DFT results

| Compound | Space group | System | Theory | Remark | Result |
|---|---|---|---|---|---|
| hydroxylated monoclinic ZrO2(-111), with 4.5 bridging OH per nm² | - | reaction O-H* + HfCl4 → O-HfCl3* + HCl (first ligand exchange), 1.33 nm² cell | transition-state theory on ωB97M-V//r2SCAN+rVV10 | r2SCAN+rVV10 missed its lab check on barriers; a more strongly bound state lies off this path; the products lie above the transition state | log10 of the rate constant of crossing the barrier in s⁻¹ (from the adsorbed state, 100 °C) -0.8; log10 of the rate constant of crossing the barrier in s⁻¹ (from the adsorbed state, 200 °C) 2.0; log10 of the rate constant of crossing the barrier in s⁻¹ (from the adsorbed state, 300 °C) 3.7; log10 of the rate constant of crossing the barrier in s⁻¹ (from the adsorbed state, 400 °C) 5.0 |
| glassy InGaZnO4 | - | O atom (bonded to 2 Ga and 1 Zn; 3.86 Å from the defect) at an O vacancy (charge +2; the missing O was bonded to 2 In and 1 Zn; nearest metals In at 2.2 Å, Ga at 2.4 Å, Zn at 2.7 Å, Ga at 3.0 Å and In at 3.0 Å) | r²SCAN | not checked against measurements; a learned potential made the glass; without the cell's charged background, about 0.2 eV higher per unit of positive charge; with the core hole its sign may differ | initial-state O 1s binding-energy shift (relative to its element's mean in the defect-free film) -0.54 eV; initial-state O 1s binding-energy shift (relative to the same atom without the defect) -0.12 eV |
| ordered In0.75Al0.25As | P-43m | B in an interstitial position, atomically ordered alloy | DD-RSH-CAM | a lower state may be missing; this method missed its lab check | lowest stable charge 0.00 e |
| metal-insulator-metal structure with Pt(111) electrodes and an amorphous HfO2 dielectric | - | model's 11 Pt atoms bonded to nine Pt and one O in the electrode in a stack | PBEsol on r2SCAN geometries | atoms' shifts narrowly missed their lab check; one small model of the interface; the stack has a lower, rebuilt form | mean initial-state Pt 4f binding-energy shift (relative to the mean line inside the electrode) 0.06 eV; lowest initial-state Pt 4f binding-energy shift (relative to the mean line inside the electrode) -0.08 eV; highest initial-state Pt 4f binding-energy shift (relative to the mean line inside the electrode) 0.19 eV |
| amorphous HfO2 with 6.7 OH per nm² | - | reaction O-H* + BuCCH → O-(BuCCH·H)* (BuCCH = 1-hexyne), 1.19 nm² cell | optB88-vdW//r2SCAN+rVV10 | r2SCAN+rVV10 missed its lab check on barriers; a lower path may exist; one patch of a glass that a learned potential made | activation barrier (from the adsorbed state) 1.64 eV; transition-state energy (relative to the separated reactants) 0.56 eV |
| 3C-SiC:B (F-43m, [B] = 3.0×10²¹ cm⁻³, 6.25% of Si sites) | - | neutral dopants on a regular lattice, r2SCAN cell of the dopant-free crystal, SOC off | HSE06 on r2SCAN geometries | not checked against measurements | Fermi level below the valence band edge (undoped host with as many holes in jellium) 0.294 eV |
| an isolated pair of neutral Co and Y atoms | - | lowest electronic state found, spin-unrestricted | scalar-relativistic r2SCAN | - | expectation value of S² (0.6 Å apart) 2.02; expectation value of S² (0.7 Å apart) 0.00; expectation value of S² (0.8 Å apart) 0.00; expectation value of S² (0.9 Å apart) 0.00; expectation value of S² (1 Å apart) 0.00; expectation value of S² (1.1 Å apart) 0.00 |
| anatase TiO2 supercell of 8 formula units with 4 In and 4 Ta substituting for Ti | - | lowest-energy configuration found, relaxed to zero stress, space group P2/c, parent anatase axes with a ≤ b, single domain at 0 K and constant strain | LDA | the same calculation in r2SCAN+rVV10 missed its lab check | permittivity between fields of ±1 MV/cm (along b) 12.1; polarization induced by 1 MV/cm (along b) 0.98 μC/cm²; energy density stored at 1 MV/cm (along b) 0.49 J/cm³ |
| 4H-SiC | P63mc | Ir on Si's site, on the 2b site with 4 C neighbours at a mean 1.89 Å | G0W0@r2SCAN + r2SCAN relaxation energies | spin-orbit coupling matters here, and is left out; less sure for a partly filled d or f shell; the host's gap may be too narrow; not converged with the cell's size; not checked against measurements | transition level above valence band (+1/0) 1.90 eV |
| wurtzite ZnO with Se on 8.33% of the anion sites | - | stress-free, Zn48O44Se4 cell | r²SCAN | not checked against measurements | lattice constant a 3.294 Å; lattice constant c 5.313 Å |
| beta-Si3N4 | - | Si–vacancy defect pair (Si_N–V_N), at N sites with 3 Si neighbors (average 1.73 Å) and 3 Si neighbors (average 1.74 Å), spin moment 0 μB in the 0 charge state and 1 μB in the -1 charge state, with the -1 charge state in a metastable structure | r²SCAN | one charge is never the lowest (negative U); such values missed their lab check | emission width at 0 K (electron capture at charge 0) 0.51 eV; emission width at 0 K (hole capture at charge -1) 0.51 eV |
| layered hexagonal Al0.67Sc0.33N (layers constrained to be planar) co-doped with 2.08% Ti on the cation sublattice and 2.08% C on the anion sublattice | - | fully relaxed, single Al31Sc16TiCN47 SQS | r2SCAN+rVV10 | - | effective coordination number of N 4.6; mean bond length of N 2.015 Å; effective coordination number of C 4.6; mean bond length of C 2.064 Å |
| hydrogen interstitial near the heterointerface of an amorphous ZrO2 film on amorphous Al2O3 | - | distance to interface 1 = 2.7 Å, in a-Al2O3, CN(O) = 1 at q = +1, CN(Al) = 1 at q = -1 | r²SCAN | one site in one model; a metastable level in HSE06; the same calculation in HSE06 missed its lab check | transition level above valence band of amorphous ZrO2 (0/-1) 1.83 eV |
| elementary step WBr5(ads) + H(ads) → WBr4(ads) + HBr(ads) on tetragonal WSi2(112) with Si termination | - | - | optB88-vdW//rev-vdW-DF2 | the same calculation in rev-vdW-DF2 missed its lab check | activation barrier from the separately adsorbed reactants 1.93 eV |
| gas-phase DEA channel V(SH)4 + e⁻ → V(SH)3 + SH⁻ | - | - | r2SCAN-D4//ωB97X-D3(BJ) | not checked against measurements | thermochemical threshold energy at 0 K 0.67 eV |
| V_O filled by one H in amorphous Ga-Zn-O, Ga:Zn = 2:1 | - | EF at the CBM, chemical potentials referenced to ½O2 and ½H2 | r²SCAN | a learned potential made the glass; not checked against measurements | standard deviation over sites of the formation energy (charge +1) 0.43 eV |
| five-coordinate site of ScF3(100) | - | reaction Sc* + 3 F* + 3 Si(CH3)3(OCH3)(g) → Sc vacancy + Sc(OCH3)3(g) + 3 SiF(CH3)3(g) at a top Sc atom (originally bonded to 5 F), surface unit cell of 1.62 nm² | rev-vdW-DF2//r2SCAN+rVV10 | r2SCAN+rVV10 missed its lab check on which materials etch; the vacancy's form may be peculiar to r2SCAN+rVV10 | overall reaction energy per atom removed 5.07 eV |
| ScAl2 | Fd-3m | random distribution of scandium vacancies, 18% of Sc sites, equivalent to 5.9 per 100 total lattice sites | PBEsol | - | density of states at the Fermi level 0.57 states/(eV atom) |
| adsorbate layer of CN on CoSi2(111) with Si termination | - | 1.12 nm² surface supercell | rev-vdW-DF2 | the surface itself rearranges; at best metastable in rev-vdW-DF2 | work function (11.7 per nm²) 7.95 eV; mean Bader charge per adsorbate (11.7 per nm²) -0.85 e; work function (13.5 per nm²) 8.66 eV; mean Bader charge per adsorbate (13.5 per nm²) -0.85 e |
| dissociation of gaseous BH2Br⁺ into BH2 and Br⁺ | - | - | ωB97M-V//ωB97X-D3(BJ) | not checked against measurements | dissociation energy at 0 K 5.56 eV |
| an O vacancy near the interface of Si4O5N2 on Si(001) | - | 0.8 Å into the amorphous Si4O5N2 from interface 1, total charge +1, reaction: among the atoms of Si-H-Si, a step that breaks Si-H and forms N-H | r2SCAN + harmonic transition-state theory | one path at one site in one model; a more direct path may be much lower; only H's modes are counted; no tunnelling; not checked against measurements | kinetic isotope effect on the forward rate, hydrogen over deuterium (at 125 °C) 2.1; kinetic isotope effect on the forward rate, hydrogen over deuterium (at 400 °C) 1.7; kinetic isotope effect on the reverse rate, hydrogen over deuterium (at 125 °C) 4.3; kinetic isotope effect on the reverse rate, hydrogen over deuterium (at 400 °C) 2.4 |
| P21/c monoclinic phase of ZrO2 with Gd dopants at 12.5% of cation sites and charge-neutralizing O vacancies at 3.12% of sites | - | fully relaxed, single Zr28Gd4O62 SQS | LDA | - | mean static permittivity (at fixed strain) 19.2; lowest principal static permittivity (at fixed strain) 16.5; middle principal static permittivity (at fixed strain) 19.7; highest principal static permittivity (at fixed strain) 21.5 |
| amorphous Al2O3 with a surface OH density of 7.2 nm⁻² | - | C atom (bonded to 3 H and N; one of 2 alike) of intact adsorbed 1,3-dimethylimidazol-2-ylidene, surface coverage 0.90 nm⁻² | HSE06 ΔSCF on r2SCAN+rVV10 geometries | one small patch, and a learned potential made the glass; the surface is metastable, as it has a lower form | core-level C 1s binding energy (from the vacuum level of the adsorbate-free surface, calibrated to one measured line) 291.79 eV |
| CH2C(O)CHCO(ads) on Ni(111) | - | - | rev-vdW-DF2 | - | shortest bond from adsorbate C to surface Ni 1.92 Å; shortest bond from adsorbate O to surface Ni 1.97 Å; longest C-H bond length within the adsorbate 1.11 Å; longest C-C bond length within the adsorbate 1.47 Å; longest C-O bond length within the adsorbate 1.35 Å |
| Ti_Al in the Mo(110)/a-Al2O3/Mo(110) stack | - | 2.6 Å from the outermost electrode plane at interface 1, site bonded to 4 O, 8.9×10¹³ cm⁻² | r²SCAN | one site in one model; another form of the defect shifts it differently; only its sign was checked against measurements | shift of the electron barrier (positive if the effective work function rises) -0.12 eV |
| slab of Si(111) whose top-layer atoms are each capped with one H | - | etch step (*Si)3SiCl + H2O(g) → (*Si)2SiCl(OH) + *SiH (H2O breaking the Si-Si back bond), 1.15 nm² supercell | transition-state theory on RPBE//r2SCAN+rVV10 | r2SCAN+rVV10 missed its lab check on barriers | log10 of the rate of crossing the barrier in s⁻¹ (from the gas at 1 Torr, per free site, 25 °C) -35.8; log10 of the rate of crossing the barrier in s⁻¹ (from the gas at 1 Torr, per free site, 250 °C) -19.4; log10 of the rate of crossing the barrier in s⁻¹ (from the gas at 1 Torr, per free site, 600 °C) -10.6 |
| gas-phase reaction Al(CH3CH(CH3)O)(CH3)2 + SiH(OSiH3)3 → Al(Si(OSiH3)3)(CH3)2 + CH3CH(CH3)OH | - | second reactant: a molecular model of a hydride; surface modeled: silica | PW6B95-D3(BJ)//ωB97X-D3(BJ) | not checked against measurements; another of the model's groups binds in the highest saddle, which may lie too low | transition-state enthalpy at 298 K (relative to the separated reactants, singlet path, step 2 of 2) 103.3 kJ/mol |
| initially bare Ru(0001), after adsorbing 4.0 O per nm² | - | reaction 1/2 O2(g) → O(surface), 0.76 nm² cell | r2SCAN+rVV10 | this method missed its lab check | mean reaction energy (from zero up to this coverage) -3.28 eV; mean reaction energy (from 1.3 per nm² up to this coverage) -3.28 eV |
| O vacancy binding two H atoms in amorphous In-Ga-Zn-O (In:Ga:Zn = 2:1:1) | - | per-site values, averaged | DD-PBE0 | a learned potential made the glass; not checked against measurements | transition level below conduction band (+2/0) -0.27 eV; transition level below conduction band (+2/0, after any downhill hop at each charge) -0.22 eV |
| AlMo3 | Pm-3n | site-exchange disorder, long-range atomic order 0.89, ordered limit 1, random limit 0 | PBEsol | - | typical distance from Al to the nearest Al 4.24 Å; typical distance from Al to the nearest Mo 2.73 Å; typical distance from Mo to the nearest Mo 2.45 Å |
| hydrogen interstitial near the heterointerface of an amorphous HfO2 film on amorphous InGaZnO4 | - | distance to interface 2 = 5.6 Å, in a-HfO2, CN(O) = 1 at q = +1, CN(Hf) = 2 at q = -1 | TASK | one site in one model; shallow levels aren't counted | stable charge across the gap of amorphous InGaZnO4 1 e |
| an isolated pair of neutral Al and Bi atoms | - | lowest electronic state found, head-on collision, by centre-of-mass energy | scalar-relativistic r2SCAN | not checked against measurements; lacks spin-orbit coupling, which matters here | distance of closest approach (at 1 eV) 1.986 Å; distance of closest approach (at 3 eV) 1.855 Å; distance of closest approach (at 10 eV) 1.628 Å; distance of closest approach (at 30 eV) 1.366 Å; distance of closest approach (at 100 eV) 1.072 Å |